Calculated properties

Task: estimate the HSE06 on r2SCAN geometries result for an O atom (bonded to 2 In and 1 Ga; 3.36 Å from the defect) at an O vacancy holding two H (charge +2; as one H on metal and a hydroxyl; the missing O was bonded to 1 In, 1 Ga and 1 Zn; nearest metals Ga at 1.8 Å, In at 2.4 Å, Zn at 2.5 Å, Zn at 3.0 Å and Ga at 3.6 Å) in amorphous InGaZnO₄ (remark: such values missed their lab check; a learned potential made the glass).
Answer: C_Q(¹⁷O) 6.74 MHz